1. In single atom on defective free-standing 1H-MoS2 monolayer with one missing Mo atom, adsorption site, 80-atom periodic sheet: r²SCAN+rVV10 E_HOMO − E_vac (atom side) -5.51 eV, E_LUMO − E_vac (atom side) -5.18 eV
2. Fe adatom on free-standing 1L 1H-WSe2 with a WSe6 nanopore (one W and all six Se bonded to it absent), adsorption site, 74-atom periodic sheet: HSE06+rVV10 on r²SCAN+rVV10 geometries E_HOMO − E_vac (atom side) -5.50 eV, E_LUMO − E_vac (atom side) -5.00 eV